Calculated properties

## Mg3O5Zn2 (010) (Immm), film 8.6 angstroms in thickness
HSE06@PBE results
calculated minimum direct energy gap: 4.030 eV

## Al5As3P2 (100) (I-4m2), film 5.9 angstroms in thickness
DFT-HSE06 results
calculated VBM–CBM gap: 0.98 eV

## altaite (lead telluride), neutral Te interstitial, in the lead-rich limit, using a cell of 32 atoms
MACE-MPA-0 (machine-learned potential) results
formation energy: 2.89 eV

## willemite-II silicon nitride (I-43d), Ga incorporated on the Si sublattice, substituted fraction x = 1/12
DFT-PBE results
remark: doubtful
total magnetization of the cell: 1 μ_B

## Al2AsP (P-4m2)
PET-MAD-S 1.6+D3(BJ) (machine-learned potential) results
V/N: 21.4 A^3/atom

## Ge5Si2Sn (P3m1), neutral Si vacancy (next to 1 Ge and 3 Sn), 32-atom supercell
DFT-PBEsol results
average DOS within approximately ±0.4 eV of the Fermi level: 0.179 states/eV per atom

## alpha-cesium tin iodide (Pm-3m)
DFT-PBEsol results
ΔHf: -1.12 eV/atom

## MoSb2W (11-20) (P-6m2), film 7.1 angstroms in thickness
DFT-PBE results
electron work function: 4.31 eV

## NiRe3, film with its surfaces parallel to the (0001) planes, slab thickness of about 9 Å
MS2 results
electron work function: 5.44 eV

## Ba4Mg2P3Cl3 (C2/m)
HSE06@PBE results
calculated VBM–CBM gap: 0.75 eV

## CrSe2Ti (11-20) (P-3m1), film 7.1 angstroms in thickness
DFT-PBEsol results
mean NN distance: 2.483 Å
film thickness (nucleus to nucleus): 5.835 Å
min. internuclear distance: 2.419 Å

## MgSiN2 (P3m1), (11-20) surface, 7.7 Å film
DFT-PBEsol results
surface formation energy: 1.03 J m-2